interstitial Na near the interface of amorphous HfO2 on amorphous InGaZn4O7 (1.0 Å into the amorphous InGaZn4O7 from interface 2, bonded to 6 O + 1 Zn at charge +1) was studied in HISS (remark: one site in one model; shallow levels aren't counted; includes a wider rearrangement of the stack; the defect moves or rebonds away from this site), where its stable charge state across the a-InGaZn4O7 band gap equals 1 e.

Within DFT (r2SCAN), interstitial carbon near the interface between amorphous Al2O3 and the underlying amorphous InGaZn4O7 (host: amorphous Al2O3, depth from interface 2: 2.0 Å, coordination at charge +2: 1 Al + 2 O, at charge 0: 2 Al + 1 O) (remark: one site in one model; shallow levels aren't counted; includes a wider rearrangement of the stack) is found to have a stable charge state across the a-InGaZn4O7 band gap of 2 e.